fluorinated β-phase Ga2O3(010) with 11.6 F per square nanometre, ligand transfer F* + AlCl(CH3)2 → CH3* + AlFCl(CH3), which hands CH3 to a top Ga atom (originally bonded to 3 F and 2 O), 1.37 nm^2 surface supercell by HSE06-D3(BJ)//r2SCAN+rVV10 (remark: r2SCAN+rVV10 missed its lab check on barriers; a higher saddle may lie on the way; the saddle covers only a later part of the step; the saddle covers only part of the step; the saddle may be that of another motion; the surface is metastable, as it has a lower form) → barrier for the reverse step, starting from the adsorbed products 0.24 eV
SiO2(0001) (α-quartz, 9.7 geminal SiOH/nm²), etch step (*O)2SiF2 + HCl(g) + H2O(g) → (*O)SiClF2 + *OH + H2O(g) (HCl breaking the Si-O back bond, with H2O as the proton's relay), supercell cross-section 1.44 nm² by HSE06-D3(BJ)//r2SCAN+rVV10 (remark: r2SCAN+rVV10 missed its lab check on barriers; a higher saddle may lie on the way; the saddle covers only a later part of the step; the saddle covers only part of the step) → ΔE‡_rev (adsorbed products → TS) 0.52 eV
near-interface Si dangling-bond defect backed by one N and two C at nitrided SiO$_{2}$ on 4H-SiC(11$\bar{2}$0), 0.6 Å into the 4H-SiC from interface 2, total charge +1, reaction: Si-H → bare Si + H in a nearby bond by r2SCAN (remark: one path at one site in one model; an end point may not be fully relaxed; the same calculation in HSE06 missed its lab check) → activation energy for the reverse reaction, Ea,r 0.18 eV
threefold-coordinated Si atom with one dangling bond and three O neighbours, near the interface between SiO2 and Si(001), 3.1 Å into the amorphous SiO2 from interface 1, total charge 0, reaction: Si• + H2 → Si-H + H by r2SCAN+rVV10 (remark: one path at one site in one model; an end point may not be fully relaxed; the products have a lower arrangement; the same calculation in HSE06 missed its lab check) → activation energy for the reverse reaction, Ea,r 0.11 eV, reaction energy (negative = exothermic) 0.34 eV
O vacancy near an interface of the HfO2/SiO2/Si(001) stack, 0.3 Å into the Si from interface 1, the upper (001) face of Si against SiO2, total charge 0, reaction: among the atoms of Si-Si + HCl, a step that breaks Si-Si, Hf-Cl and O-H and forms Si-H, Si-Cl and Si-H by HSE06 (remark: one path at one site in one model; a more direct path may be much lower; an end point may not be fully relaxed; more than one step, with one saddle converged; the path dips below its end; not checked against measurements) → activation energy for the reverse reaction, Ea,r 0.85 eV
otherwise H-covered Si(001)-(2×1) with SB steps (rebonded), reaction GeH4(g) → GeH3* + H* (dissociative adsorption) at two neighbouring rebonded atoms at a step's foot (bare Si and bare Si), periodic surface cell, 4.73 nm² by RPBE//r2SCAN+rVV10 (remark: r2SCAN+rVV10 missed its lab check on barriers; other bonds change too; the product isn't quite the equation's) → backward reaction barrier 1.07 eV
AlN(10-10) with all top-layer Al and N atoms singly terminated by OH and H, respectively, etch step *Al + *OH + HBr(g) → *Al-Br + H2O(g) (HBr turning OH into H2O), supercell cross-section 0.93 nm² by HSE06-D3(BJ)//r2SCAN+rVV10 (remark: not checked against measurements; a barrierless path may exist; a higher saddle may lie on the way; the saddle covers only a later part of the step; the saddle covers only part of the step; the surface is metastable, as it has a lower form) → ΔE‡_rev (adsorbed products → TS) 0.65 eV
β-Si3N4(0001) with 6.0 NH2 and 6.0 NH per nm², etch step (*N)2(*NH)SiF + HCl(g) + NH3(g) → (*N)2SiClF···*NH2 + NH3(g) (HCl adding across the Si-N back bond (to *NH), with NH3 as the proton's relay), 1.50 nm² cell by HSE06-D3(BJ)//r2SCAN+rVV10 (remark: r2SCAN+rVV10 missed its lab check on barriers; a higher saddle may lie on the way; the saddle covers only a later part of the step; the saddle covers only part of the step) → back-reaction barrier from an intermediate 1.84 eV
hydroxylated monoclinic HfO2(-111), with 2.3 terminal OH and 2.3 bridging OH per nm², etch step *Hf + *OH + HF(g) → *Hf-F + H2O(g) (HF turning OH into H2O), 1.31 nm² cell by r2SCAN+rVV10 (remark: not checked against measurements; a barrierless path may exist; a higher saddle may lie on the way; a lower path may exist; the saddle covers only a later part of the step; the saddle covers only part of the step) → barrier for the reverse step, starting from the adsorbed products 0.08 eV
Ge(110) with a monolayer of H (one on each outermost Ge atom), etch step (*Ge)(*GeH)2GeH + H2O(g) → (*GeH)2GeH(OH) + *GeH (H2O breaking the Ge-Ge back bond), supercell cross-section 1.36 nm² by r2SCAN+rVV10 (remark: this method missed its lab check on barriers; a higher saddle may lie on the way; the saddle covers only a later part of the step; the saddle covers only part of the step) → ΔE‡_rev 0.65 eV
otherwise H-terminated Si(001)-(2×1), reaction SiHCl(g) → SiHCl* (addition to dangling bonds; the Si atom bridges the two sites) at the two atoms of one dimer (bare Ge and bare Ge), periodic surface cell, 2.36 nm² by r2SCAN+rVV10 (remark: this method missed its lab check on barriers; a barrierless path may exist; other bonds change too) → backward reaction barrier 0.31 eV
oxygen vacancy (V_O) close to the interface between amorphous SiO2 and amorphous InGaZnO4 (model 2), 1.2 Å into the amorphous InGaZnO4 from interface 1, total charge +1, reaction: H in the O vacancy → the vacancy + H on a nearby anion by r2SCAN (remark: one path at one site in one model; the products have a lower arrangement; not checked against measurements) → activation energy for the reverse reaction, Ea,r 0.60 eV, reaction energy (negative = exothermic) 0.75 eV
regular Hf-O bond near the interface of amorphous HfO2 on monolayer WSe2, 2.4 Å into the amorphous HfO2 from interface 1, total charge 0, reaction: Hf-O + H2O → Hf-OH + H-O by HISS (remark: one path at one site in one model; the end is hardly a minimum; the products have a lower arrangement; not checked against measurements) → activation energy for the reverse reaction, Ea,r 0.05 eV, reaction energy (negative = exothermic) 1.02 eV
oxygen vacancy near the a-HfO2/a-InGaZn4O7 interface, 6.7 Å into the amorphous InGaZn4O7 from interface 1, total charge +1, reaction: H in the O vacancy → the vacancy + H on a nearby anion by HISS (remark: one path at one site in one model; the products have a lower arrangement; not checked against measurements) → activation energy for the reverse reaction, Ea,r 0.62 eV, reaction energy (negative = exothermic) 0.64 eV
a Si dangling bond (backed by three O) near the interface of SiO2 on Si0.75Ge0.25(001) strained to Si, 3.6 Å into the amorphous SiO2 from interface 2, total charge 0, reaction: Si-Cl + H2O → Si-OH + HCl by RPBE (remark: one path at one site in one model; not checked against measurements) → activation energy for the reverse reaction, Ea,r 1.25 eV
4H-SiC(0001), otherwise H-terminated, reaction SiCl3CH3(g) → SiCl2CH3* + Cl* (dissociative adsorption) at two neighbouring top atoms (bare Si and bare Si), periodic surface cell, 0.98 nm² by HSE06-D3(BJ)//r2SCAN+rVV10 (remark: r2SCAN+rVV10 missed its lab check on barriers; a spin crossing wasn't calculated) → backward reaction barrier 2.64 eV
O vacancy in the near-interface region of amorphous HfO2 on a single WS2 layer, 1.1 Å into the amorphous HfO2 from interface 1, total charge +2, reaction: H in the O vacancy + H on a nearby anion → the vacancy + H2 by HISS (remark: one path at one site in one model; may include a change elsewhere in the stack; not checked against measurements) → activation energy for the reverse reaction, Ea,r 1.27 eV
O vacancy near the interface of amorphous Al2O3 on bixbyite In2O3(001), 0.0 Å into the amorphous Al2O3 from interface 2, total charge +1, reaction: H in the O vacancy → the vacancy + H on a nearby anion by HISS (remark: one path at one site in one model; the products have a lower arrangement; not checked against measurements) → activation energy for the reverse reaction, Ea,r 1.14 eV, reaction energy (negative = exothermic) 1.00 eV
oxygen vacancy near the a-HfO2/a-Al2O3 interface, 5.5 Å into the amorphous HfO2 from interface 1, total charge +2, reaction: H in the O vacancy + H on a nearby anion → the vacancy + H2 by HSE06 (remark: one path at one site in one model; not checked against measurements) → activation energy for the reverse reaction, Ea,r 0.25 eV
uncovered GaN (10-10) crystal face, etch step (*N)2(*NCl)GaCl → the surface without it + GaCl(g) (GaCl leaving; once the site has reacted with 1 Cl2), supercell cross-section 0.99 nm² by RPBE//r2SCAN+rVV10 (remark: not checked against measurements; a spin crossing wasn't calculated; it's only for a move to another site; the product is barely a minimum; the saddle may be that of another motion) → ΔE‡_rev (adsorbed products → TS) 0.07 eV
an N dangling bond (backed by two Si) near the interface of Si3N4 on the polar faces of GaN, 1.8 Å into the amorphous Si3N4 from interface 2, the N face, (000-1), of GaN against Si3N4, total charge 0, reaction: among the atoms of N• + H2, a step that breaks N-H and N-H and forms N-H by LC-ωPBE (remark: one path at one site in one model; a more direct path may be much lower; an end point may not be fully relaxed; more than one step, with one saddle converged; the products have a lower arrangement; not checked against measurements) → activation energy for the reverse reaction, Ea,r 0.19 eV
chlorinated α-Al2O3(0001) surface with 5.1 terminal Cl/nm² and 5.1 bridging OH/nm², etch step *AlCl + *O + HF(g) + HF(g) → *AlCl-F + *O-H + HF(g) (HF splitting its H-F bond over AlCl and O, with a second HF as the proton's relay), supercell cross-section 1.37 nm² by rev-vdW-DF2//r2SCAN+rVV10 (remark: not checked against measurements; a higher saddle may lie on the way; the saddle covers only a later part of the step; the saddle covers only part of the step) → ΔE‡_rev (adsorbed products → TS) 0.29 eV
oxygen vacancy near the a-HfO2/a-InGa3Zn2O8 interface, 0.7 Å into the amorphous InGa3Zn2O8 from interface 1, total charge +2, reaction: H in the O vacancy + H on a nearby anion → the vacancy + H2 by HISS (remark: one path at one site in one model; the H2 is bound to the site; the end is hardly a minimum; not checked against measurements) → activation energy for the reverse reaction, Ea,r 0.03 eV
Ga DB backed by three N atoms near the Al0.25Ga0.75N(0001)/Al2O3 interface, 0.9 Å into the Al0.25Ga0.75N from interface 1, the Ga face, (0001), of Al0.25Ga0.75N against Al2O3, total charge 0, reaction: Ga• + HF → Ga-F + H by r2SCAN (remark: one path at one site in one model; the released atom ends up bonded, not free; not checked against measurements) → activation energy for the reverse reaction, Ea,r 0.62 eV
Si dangling-bond defect backed by Ge, O and Si, one each, near the interface of HfO2/SiO2 on Si0.75Ge0.25(001) strained to Si, 0.6 Å into the Si0.75Ge0.25 from interface 1, the upper (001) face of Si0.75Ge0.25 against SiO2, total charge -1, reaction: Si-H + H in a bond of the channel → bare Si + H2 by r2SCAN (remark: one path at one site in one model; the bonds that change differ from those named; an end point may not be fully relaxed; more than one step, with one saddle converged; the path dips below its end; the same calculation in HSE06 missed its lab check) → activation energy for the reverse reaction, Ea,r 1.12 eV
defect-free O site near the all-amorphous interface of Al2O3 on InGaZn4O7, 6.7 Å into the amorphous InGaZn4O7 from interface 2, total charge +1, reaction: O-H → H on another O, sought towards the channel's middle by HISS (remark: one path at one site in one model; the products have a lower arrangement; not checked against measurements) → activation energy for the reverse reaction, Ea,r 0.54 eV, reaction energy (negative = exothermic) 0.17 eV
clean Ge(001)-2×1, reaction SiH3CH3(g) → SiH2CH3* + H* (dissociative adsorption; SiH2CH3 goes to the Ga atom and H to the Ge atom) at the two atoms of one dimer (bare Ge and bare Ga), 2.56 nm² cell by rev-vdW-DF2//r2SCAN+rVV10 (remark: r2SCAN+rVV10 missed its lab check on barriers; one fragment hasn't reached its own site; other bonds change too) → backward reaction barrier 0.32 eV
oxygen vacancy near the a-HfO2/a-In2O3 interface, 0.7 Å into the amorphous HfO2 from interface 2, total charge 0, reaction: the O vacancy + H2 → 2 H on its cations by HISS (remark: one path at one site in one model; the H2 is bound to the site; may include a change elsewhere in the stack; not checked against measurements) → activation energy for the reverse reaction, Ea,r 1.32 eV
near-interface Ge dangling bond (back bonds: 2 Ge, 1 O) in Al2O3 on Ge(001), 0.3 Å into the Ge from interface 2, the lower (001) face of Ge against Al2O3, total charge 0, reaction: Ge• + HF → Ge-F + H by RPBE (remark: one path at one site in one model; the released atom ends up bonded, not free; a doubtful saddle; no saddle lies above both ends; not checked against measurements) → activation energy for the reverse reaction, Ea,r 0.22 eV